{"formula": "amorphous ternary oxide containing gallium and zinc in a mole ratio of 5 to 1", "case": "O atom (bonded to 3 Ga at 1.85 to 1.89 Å) (the highest in coupling of 4 such), defect-free, melt-quenched sample 8", "xc": "LAK on r2SCAN geometries", "remark": "such values missed their lab check; a learned potential made the glass", "nuclear quadrupole coupling constant C_Q of ¹⁷O [MHz]": 5.34}
{"formula": "amorphous In-Ga-Zn oxide (In:Ga:Zn = 1:1:4)", "case": "O atom (bonded to 4 Zn; 3.00 Å from the defect) at an O vacancy with one H 3.0 Å away (charge -1; as H on metal; the missing O was bonded to 1 In and 2 Zn; the metals nearest to the vacant site are In at 1.5 Å, Zn at 1.7 Å, Zn at 2.6 Å, Ga at 3.1 Å and Zn at 3.1 Å)", "xc": "r2SCAN", "remark": "such values missed their lab check; a learned potential made the glass; metals trap two of the electrons, and in HSE06 such forms are almost never as stable as charge +1", "nuclear quadrupole coupling constant C_Q of ¹⁷O [MHz]": -1.87, "quadrupole asymmetry parameter η": 0.54}
{"formula": "amorphous InGaZnO₄ generated with a cooling rate of 3 K/ps", "case": "O atom (bonded to 2 Ga and 1 Zn; 3.41 Å from the defect) at an O vacancy (charge +2; the missing O was bonded to 1 Ga and 2 Zn; nearest metals Zn at 2.1 Å, Ga at 2.1 Å, Zn at 2.9 Å, In at 2.9 Å and Ga at 3.1 Å)", "xc": "LAK on r2SCAN geometries", "remark": "such values missed their lab check; a learned potential made the glass; includes a lasting rearrangement of the glass", "nuclear quadrupole coupling constant C_Q of ¹⁷O [MHz]": 4.23}
{"formula": "amorphous ternary oxide containing gallium and zinc in a mole ratio of 1 to 2", "case": "O atom (bonded to 2 Ga and 1 Zn; 2.57 Å from the defect) at interstitial H (charge -1; as H on metal; nearest metals Zn at 1.7 Å, Zn at 1.7 Å, Zn at 2.6 Å, Ga at 2.7 Å and Zn at 2.7 Å)", "xc": "HSE06 on r2SCAN geometries", "remark": "such values missed their lab check; a learned potential made the glass; usually not the lowest form at this charge", "nuclear quadrupole coupling constant C_Q of ¹⁷O [MHz]": 5.92}
{"formula": "amorphous Ga2O3", "case": "O atom (bonded to 3 Ga; 3.05 Å from the defect) at interstitial H (charge -1; as a hydroxyl; nearest metals Ga at 2.4 Å, Ga at 2.4 Å, Ga at 2.9 Å, Ga at 3.3 Å and Ga at 3.4 Å)", "xc": "LAK on r2SCAN geometries", "remark": "such values missed their lab check; a learned potential made the glass; metals trap two of the electrons; includes a lasting rearrangement of the glass", "nuclear quadrupole coupling constant C_Q of ¹⁷O [MHz]": 5.18}
{"formula": "amorphous ternary oxide containing indium and gallium in a mole ratio of 1 to 1", "case": "O atom (bonded to 3 In and 1 Ga at 1.89 to 2.37 Å), defect-free, melt-quenched sample 8", "xc": "LAK on r2SCAN geometries", "remark": "such values missed their lab check; a learned potential made the glass", "nuclear quadrupole coupling constant C_Q of ¹⁷O [MHz]": -2.22}
{"formula": "amorphous ternary oxide containing indium and gallium in a mole ratio of 3 to 1", "case": "O atom (bonded to 3 In at 2.03 to 2.16 Å), defect-free, melt-quenched sample 7", "xc": "r2SCAN with semicore states", "remark": "such values missed their lab check; a learned potential made the glass", "nuclear quadrupole coupling constant C_Q of ¹⁷O [MHz]": 6.29}
{"formula": "amorphous 1:1:2 indium-gallium-zinc oxide", "case": "O atom (bonded to 1 Ga and 3 Zn; 2.55 Å from the defect) at an O vacancy with one H 2.1 Å away (charge -1; as H on metal; the missing O was bonded to 1 Ga and 3 Zn; the metals nearest to the vacant site are Ga at 1.5 Å, Zn at 1.7 Å, Zn at 1.8 Å, Zn at 2.0 Å and Zn at 3.3 Å)", "xc": "r2SCAN", "remark": "such values missed their lab check; a learned potential made the glass; it may ionize in a larger cell; metals trap two of the electrons, and in HSE06 such forms are almost never as stable as charge +1", "nuclear quadrupole coupling constant C_Q of ¹⁷O [MHz]": -2.82, "quadrupole asymmetry parameter η": 0.63}
{"formula": "amorphous 2:1:3 indium-gallium-zinc oxide", "case": "O atom (bonded to 2 In and 2 Zn at 1.98 to 2.25 Å), defect-free, melt-quenched sample 7", "xc": "r2SCAN with semicore states", "remark": "such values missed their lab check; a learned potential made the glass", "nuclear quadrupole coupling constant C_Q of ¹⁷O [MHz]": 2.38}
{"formula": "amorphous In-Zn oxide (In:Zn = 5:1)", "case": "O atom (bonded to 2 In and 2 Zn; 3.15 Å from the defect) at interstitial H (charge +1; as a hydroxyl; nearest metals Zn at 2.4 Å, In at 2.6 Å, Zn at 2.7 Å, In at 2.7 Å and In at 2.8 Å)", "xc": "r2SCAN", "remark": "such values missed their lab check; a learned potential made the glass; the sign means little, as η is near 1", "nuclear quadrupole coupling constant C_Q of ¹⁷O [MHz]": 2.56, "quadrupole asymmetry parameter η": 0.92}
{"formula": "amorphous In2O3", "case": "O atom (bonded to 3 In; 2.18 Å from the defect) at interstitial H (charge -1; as a hydroxyl; nearest metals In at 2.6 Å, In at 2.7 Å, In at 2.7 Å, In at 2.9 Å and In at 3.5 Å)", "xc": "HSE06 on r2SCAN geometries", "remark": "such values missed their lab check; a learned potential made the glass; it may ionize in a larger cell; metals trap two of the electrons, and in HSE06 such forms are almost never as stable as charge +1; includes a lasting rearrangement of the glass", "nuclear quadrupole coupling constant C_Q of ¹⁷O [MHz]": 4.77}
{"formula": "amorphous ternary oxide containing indium and gallium in a mole ratio of 1 to 5", "case": "O atom (bonded to 3 Ga at 1.85 to 1.91 Å) (the higher in coupling of 2 such), defect-free, melt-quenched sample 5", "xc": "LAK on r2SCAN geometries", "remark": "such values missed their lab check; a learned potential made the glass", "nuclear quadrupole coupling constant C_Q of ¹⁷O [MHz]": 5.88}
{"formula": "amorphous ternary oxide containing indium and zinc in a mole ratio of 2 to 1", "case": "O atom (bonded to 4 Zn; 2.41 Å from the defect) at interstitial H (charge -1; as a hydroxyl; nearest metals Zn at 2.5 Å, In at 2.5 Å, Zn at 2.5 Å, In at 2.9 Å and Zn at 3.1 Å)", "xc": "r2SCAN", "remark": "such values missed their lab check; a learned potential made the glass; it may ionize in a larger cell; metals trap two of the electrons, and in HSE06 such forms are almost never as stable as charge +1", "nuclear quadrupole coupling constant C_Q of ¹⁷O [MHz]": 2.52, "quadrupole asymmetry parameter η": 0.72}
{"formula": "amorphous In-Ga-Zn oxide (In:Ga:Zn = 3:2:1)", "case": "O atom (bonded to 4 In; 2.96 Å from the defect) at interstitial H (charge -1; as H on metal; nearest metals Ga at 1.6 Å, In at 2.3 Å, Zn at 2.7 Å, In at 2.8 Å and In at 3.3 Å)", "xc": "HSE06 on r2SCAN geometries", "remark": "such values missed their lab check; a learned potential made the glass; usually not the lowest form at this charge", "nuclear quadrupole coupling constant C_Q of ¹⁷O [MHz]": -1.55}
{"formula": "amorphous In-Ga oxide (In:Ga = 2:1)", "case": "O atom (bonded to 3 In and 1 Ga; 2.72 Å from the defect) at an O vacancy (charge +2; the missing O was bonded to 3 In; nearest metals In at 2.2 Å, In at 2.3 Å, In at 2.5 Å, In at 3.4 Å and In at 3.4 Å)", "xc": "LAK on r2SCAN geometries", "remark": "such values missed their lab check; a learned potential made the glass", "nuclear quadrupole coupling constant C_Q of ¹⁷O [MHz]": -2.33}
{"formula": "amorphous ternary oxide containing indium and zinc in a mole ratio of 1 to 2", "case": "O atom (bonded to 2 In and 2 Zn; 3.92 Å from the defect) at an O vacancy holding two H (charge +2; as one H on metal and a hydroxyl; the missing O was bonded to 1 In and 3 Zn; nearest metals Zn at 1.9 Å, Zn at 2.0 Å, In at 2.2 Å, Zn at 2.2 Å and Zn at 2.8 Å)", "xc": "HSE06 on r2SCAN geometries", "remark": "such values missed their lab check; a learned potential made the glass", "nuclear quadrupole coupling constant C_Q of ¹⁷O [MHz]": 1.25}
{"formula": "amorphous In-Zn oxide (In:Zn = 1:3)", "case": "O atom (bonded to 1 In and 3 Zn; 2.60 Å from the defect) at an O vacancy holding one H (charge -1; as H on metal; the missing O was bonded to 1 In and 3 Zn; nearest metals In at 1.5 Å, Zn at 1.8 Å, Zn at 1.9 Å, Zn at 2.2 Å and In at 3.3 Å)", "xc": "HSE06 on r2SCAN geometries", "remark": "such values missed their lab check; a learned potential made the glass; it may ionize in a larger cell; metals trap two of the electrons, and in HSE06 such forms are almost never as stable as charge +1", "nuclear quadrupole coupling constant C_Q of ¹⁷O [MHz]": -1.92}
{"formula": "amorphous ternary oxide containing indium and gallium in a mole ratio of 1 to 2", "case": "O atom (bonded to 1 In and 2 Ga at 1.83 to 2.31 Å), defect-free, melt-quenched sample 6", "xc": "r2SCAN with semicore states", "remark": "such values missed their lab check; a learned potential made the glass", "nuclear quadrupole coupling constant C_Q of ¹⁷O [MHz]": 4.82}
{"formula": "amorphous Ga-Zn oxide (Ga:Zn = 2:1)", "case": "O atom (bonded to 2 Ga and 1 Zn; to 3 Ga and 1 Zn without the defect; 2.83 Å from the defect) at interstitial H (charge -1; as a hydroxyl; nearest metals Zn at 2.3 Å, Ga at 2.4 Å, Ga at 2.5 Å, Ga at 2.7 Å and Ga at 2.8 Å)", "xc": "LAK on r2SCAN geometries", "remark": "such values missed their lab check; a learned potential made the glass; metals trap two of the electrons; includes a lasting rearrangement of the glass", "nuclear quadrupole coupling constant C_Q of ¹⁷O [MHz]": 5.18}
{"formula": "amorphous ternary oxide containing gallium and zinc in a mole ratio of 1 to 1", "case": "O atom (bonded to 3 Ga; 2.62 Å from the defect) at an O vacancy holding two H (charge 0; as two H on metals; the missing O was bonded to 2 Ga and 1 Zn; nearest metals Ga at 1.8 Å, Zn at 2.0 Å, Zn at 3.0 Å, Zn at 3.1 Å and Ga at 3.2 Å)", "xc": "HSE06 on r2SCAN geometries", "remark": "such values missed their lab check; a learned potential made the glass; includes a lasting rearrangement of the glass", "nuclear quadrupole coupling constant C_Q of ¹⁷O [MHz]": 5.07}
{"formula": "amorphous 1:4:1 indium-gallium-zinc oxide", "case": "O atom (bonded to 1 In, 1 Ga and 2 Zn; 2.99 Å from the defect) at interstitial H (charge -1; as H on metal; nearest metals Ga at 1.6 Å, Zn at 2.7 Å, Ga at 3.1 Å, Ga at 3.2 Å and Zn at 3.3 Å)", "xc": "LAK on r2SCAN geometries", "remark": "such values missed their lab check; a learned potential made the glass; usually not the lowest form at this charge; the sign means little, as η is near 1", "nuclear quadrupole coupling constant C_Q of ¹⁷O [MHz]": -1.62}
{"formula": "amorphous In-Ga-Zn oxide (In:Ga:Zn = 5:1:6)", "case": "O atom (bonded to 2 In and 2 Zn at 1.96 to 2.29 Å), defect-free, quenched sample 6", "xc": "r2SCAN with semicore states", "remark": "such values missed their lab check; a learned potential made the glass", "nuclear quadrupole coupling constant C_Q of ¹⁷O [MHz]": -2.30}
{"formula": "amorphous In-Zn oxide (In:Zn = 1:5)", "case": "O atom (bonded to 1 In and 3 Zn; 3.71 Å from the defect) at an O vacancy holding one H (charge -1; as H on metal; the missing O was bonded to 1 In and 3 Zn; nearest metals Zn at 1.7 Å, Zn at 1.9 Å, In at 2.1 Å, Zn at 2.6 Å and Zn at 2.9 Å)", "xc": "HSE06 on r2SCAN geometries", "remark": "such values missed their lab check; a learned potential made the glass; it may ionize in a larger cell; metals trap two of the electrons, and in HSE06 such forms are almost never as stable as charge +1; the sign means little, as η is near 1", "nuclear quadrupole coupling constant C_Q of ¹⁷O [MHz]": -2.57}
{"formula": "amorphous 3:1:2 indium-gallium-zinc oxide", "case": "O atom (bonded to 3 In and 1 Zn; 3.54 Å from the defect) at an O vacancy with one H 2.0 Å away (charge -1; as H on metal; the missing O was bonded to 3 In; the metals nearest to the vacant site are In at 1.7 Å, In at 1.7 Å, In at 2.2 Å, Ga at 3.6 Å and Ga at 3.6 Å)", "xc": "LAK on r2SCAN geometries", "remark": "such values missed their lab check; a learned potential made the glass; metals trap two of the electrons, and in HSE06 such forms are almost never as stable as charge +1", "nuclear quadrupole coupling constant C_Q of ¹⁷O [MHz]": -1.54}